Computed values

2H-MoSe2 in P6_3/mmc, molybdenum-site platinum by DD-RSH-CAM → highest stable charge state 1 e
reactant complex of the gas-phase protolysis Hf(N(CH3)2)3Cp + CH3OH → Hf(N(CH3)2)3(CH3O) + CpH, singlet state by PW6B95-D3(BJ)//ωB97X-D3(BJ) (remark: not checked against measurements) → H_rel (298 K, separated reactants as zero) -28.0 kJ/mol